Computed values

## OsO2 in P42/mnm
vdW-DF-C09 results
ΔEf: -1.2 eV/atom
measured: formation enthalpy = -70.4 kcal/mol (298 K)

## TaNb in Pm-3m
DFT-PBEsol results
ΔEf: 0.0 eV/atom